First-principles data

Compound & Space group & System & Functional & Remark & Result \\
\hline
normal Si-N bond in the near-interface region of the Si3N4/Si(001) stack & - & 1.8 Å into the amorphous Si3N4 from interface 1, total charge 0, reaction: among the atoms of Si-N + H2O, a step that breaks Si-N and O-H and forms Si-O and N-H & HISS + transition-state theory with a kT/h prefactor & one path at one site in one model; a more direct path may be much lower; more than one step, with one saddle converged; not checked against measurements & log10(k_forward [s⁻¹]), ZPE included, at 125 °C -4.4; log10(k_forward [s⁻¹]), ZPE included, at 400 °C 2.9; decadic logarithm of the ZPVE-corrected rate constant of the reverse reaction in s⁻¹ at 125 °C -8.5; decadic logarithm of the ZPVE-corrected rate constant of the reverse reaction in s⁻¹ at 400 °C 0.5 \\
hydroxylated anatase TiO2 (001) facet with 4.7 singly coordinated OH groups per nm² & - & C atom (in CH3O; bonded to 3 H and O) of the adsorbed product of the step OH* + MeOH → OMe* + H2O, coverage 0.78 × 10¹⁴ cm⁻² & r2SCAN ΔSCF on r2SCAN+rVV10 geometries & not checked against measurements; the real surface's full reconstruction is left out; the product may have lower forms & shift in carbon 1s binding energy from that of C bonded to 3 H and O in methanol vapor -0.84 eV; initial-state part of the C 1s shift (relative to C bonded to 3 H and O in gaseous MeOH) 0.89 eV; final-state (screening) part of the C 1s shift (relative to C bonded to 3 H and O in gaseous MeOH) -1.73 eV \\
perovskite CaTiO3 with 4 Na for Ca and 4 Ta for Ti in 8 formula units & - & one quasi-random cell, stress-free, space group P1, pseudocubic axes a ≤ b ≤ c, single domain at 0 K and fixed strain & r2SCAN+rVV10 with PBEsol's Born charges and ε∞ & this method missed its lab check; the perovskite cell's tilts and polarity may come from its cation order; the cell is polar, so this may be a frozen ferroelectric's response; its force constants are noisier than usual; r2SCAN+rVV10 overestimates undoped CaTiO3's permittivity & smallest principal component of the static permittivity tensor 77.3; intermediate principal value of the static permittivity tensor 109; largest eigenvalue of the static dielectric tensor 132 \\
I transfer to the surface (SiH2I2* → SiH2I* + I*) on the Si-terminated NbSi2(10-12) slab with a preadsorbed Br layer of 6.5 atoms nm⁻² & - & periodic surface cell of 1.53 square nanometres & harmonic transition-state theory on RPBE//rev-vdW-DF2 & the surface itself rearranges; the layer rearranges into a higher form than its reference, and a lower one may exist; the barrier may be too low, as DFT didn't follow the whole path & log10 of the site-normalized backward rate constant in s⁻¹ at unit coverages, 300 °C 0.9; log10 of the reactive sticking probability at 300 °C, assuming no blocking by the layer -30.0 \\
antipolar o-HfO2 (Pbca) with 18.8% Tb cation substitution compensated by 4.69% vacancies on the O sublattice & - & cell and ions relaxed to zero stress, single Hf26Tb6O61 SQS cell & DFT-LDA & not checked against measurements; a more distorted form of the stress-free antipolar phase is lower & pseudocubic short-axis length 5.035 Å; intermediate-length cell edge in the pseudocubic setting 5.079 Å; longest pseudocubic lattice constant 5.203 Å \\
amorphous oxide of In and Zn in the atomic ratio 1:5 & - & metal with a share of the trapped electrons at an O vacancy holding one H (charge -1; with two electrons trapped on metals) & LAK on r2SCAN geometries & such values missed their lab check; a learned potential made the glass; most sites may ionize in a larger cell; some sites include a lasting rearrangement of the glass; most sites are probably less stable than at charge +1 & size of the quadrupole coupling C_Q of ⁶⁷Zn, mean over the 13 sites where it's bonded to 3 O 18.2 MHz \\
α-Al2O3 & R-3c & C on Al's site next to Zn on Al's site, charge +2, spin 1, about C1 symmetry, nucleus: O with 4 Al at 1.86 to 2.03 Å, 2.54 Å from the atom with the most spin & r2SCAN on HSE06 geometries & in a test radical the isotropic part was over 25% off the all-electron value & isotropic hyperfine parameter a for ¹⁷O -7.04 MHz; anisotropic ¹⁷O hyperfine coupling constant b (A∥ = a + 2b) -7.43 MHz \\
the reaction Co(Me-amd)2(g) + 6 SiH2Cl2(g) → CoSi2(s) + 4 SiHCl3(g) + 2 C2H2(g) + 4 HCN(g) + 9 H2(g) & - & Me-amd: N,N'-dimethylacetamidinate & rev-vdW-DF2 & this method missed its lab check, putting depositions too far uphill & ΔE_elec of reaction 9.28 eV; reaction Gibbs energy at 200 °C with all gaseous species at partial pressures of 1 bar 0.33 eV; reaction Gibbs energy at 300 °C with all gaseous species at partial pressures of 1 bar -1.18 eV; reaction Gibbs energy at 400 °C with all gaseous species at partial pressures of 1 bar -2.72 eV \\
aluminum nitride & - & technetium replacing aluminum, total spin moment of 5 μB in the -1 charge state and 4 μB in the -2 charge state & HISS & such values missed their lab check & E(q = -1, Req of q = -2) − E(q = -1, Req of q = -1) 0.87 eV; Huang–Rhys factor in charge state -1, starting from the geometry of charge state -2 26; effective harmonic phonon energy of the q = -1 potential energy curve in the -1/-2 configuration coordinate diagram 28 meV; E(q = -2, Req of q = -1) − E(q = -2, Req of q = -2) 0.68 eV; Huang–Rhys factor in charge state -2, starting from the geometry of charge state -1 20; effective harmonic phonon energy of the q = -2 potential energy curve in the -1/-2 configuration coordinate diagram 26 meV \\
monoclinic zirconium dioxide & - & selenium replacing oxygen, at the O site with 3 Zr neighbors (average distance 2.09 Å), spin moment 1 μB in the +1 charge state and 0 μB in the 0 charge state & DD-r2SCAN & it has rearranged away from the named sites; one charge is never the lowest (negative U); the host also self-traps holes; such values missed their lab check & FWHM at 0 K of the luminescence from hole capture by a centre of charge 0 0.46 eV \\
tantalum nitride & No. 187 & K impurity, rich limits from the elemental reference phases or the onset of spontaneous vacancy formation, neglecting secondary compound phases & RPBE on r2SCAN geometries & the same calculation in r2SCAN missed its lab check; a structure wasn't relaxed in its final electronic state; this route is in doubt & equilibrium activation energy for diffusion by the Ta vacancy mechanism, relative to its most stable site (Ta-rich limit) 5.75 eV; activation energy for Ta-vacancy-mediated diffusion at equilibrium under N-rich conditions, referenced to the most stable site 3.86 eV \\
Si0.5Ge0.5(100)-(2×1), with one H on each dimer atom & - & etch step Cl2(g) → Cl (on a further Ge) + Cl (on a further Si), with the surface's Ge-Si parted (the first reaction of Cl2 near the Si-Ge dimer bond of (*GeH)(*Si)2SiH), at a site with one Si that starts bonded to H at 1.49, Si at 2.35, Si at 2.36 and Ge at 2.46 Å, 1.22 nm² cell & HSE06-D3(BJ)//r2SCAN+rVV10 & not checked against measurements; one random arrangement of the alloy & adsorption energy ΔE_ads of the unreacted species (more negative = more strongly bound) -0.26 eV; energy of the product state with respect to the non-interacting reactants -3.17 eV \\
reaction SiH3N(CH3)2* → SiH2N(CH3)2* + H* on Ni-terminated δ-Ni2Si(100) (axes b < a < c) precovered with 5.7 Cl per nm² & - & periodic surface cell of 1.05 square nanometres & r2SCAN+rVV10//rev-vdW-DF2 & the same calculation in rev-vdW-DF2 missed its lab check on clean surfaces' barriers; the layer rearranges into a higher form than its reference, and a lower one may exist; it may split as it lands & intrinsic activation energy of the surface step, from the adsorbed reactant 0.00 eV \\
substrate-free Hf0.5Zr0.5O2 film 6 cation layers thick, cut parallel to the (110) plane of the tetragonal P42/nmc crystal & - & indices based on a 3.6 × 3.6 × 5.2 Å unit cell, alternating Hf/Zr layers, 2 NH substituted for O per 26 Å² on each side & HSE06 on r2SCAN+rVV10 geometries & not checked against measurements; the bare film is only metastable; it may have no barrier to the lower form; only metastable & reaction energy ΔE per replacement of O with NH on the pristine film, consuming NH3 and releasing H2O (negative if favourable) 0.799 eV \\
a shorted capacitor of wurtzite Al0.67Sc0.33N (0001) between Mo(110) electrodes & - & 8 cation planes thick, ordered alloy with zigzag chains of the rarer cation, bcc Mo strained to fit the film, abrupt single-domain model, with Al in place of the metal of the electrode's first plane at its top interface, polarized away from the top interface & PBEsol with a finer k-mesh on r2SCAN+rVV10 geometries & the same calculation in HSE06 missed its lab check; an electrode reconstructed & φBn at the interface where P points from the electrode into the film 0.51 eV; electron barrier height for polarization directed toward the interface 1.20 eV; p-type SBH (polarization away from the interface) 2.42 eV; Φp (P pointing toward the interface) 1.72 eV \\
corundum-type gallium(III) oxide & - & chlorine replacing oxygen, q = +1, n_def = 1 × 10²⁰ cm⁻³, no scattering by free carriers & HSE06 (partly with r2SCAN force constants) + T-matrix and Boltzmann transport & the same calculation in r2SCAN missed its lab check on dopants that give free carriers & average phonon-defect scattering rate at 1.5 THz due to the mass difference only 0.018 ns⁻¹; average phonon-defect scattering rate at 2 THz due to the mass difference only 0.056 ns⁻¹; average phonon-defect scattering rate at 3 THz due to the mass difference only 0.28 ns⁻¹; average phonon-defect scattering rate at 4 THz due to the mass difference only 0.60 ns⁻¹; average phonon-defect scattering rate at 6 THz due to the mass difference only 0.88 ns⁻¹; average phonon-defect scattering rate at 8 THz due to the mass difference only 12 ns⁻¹ \\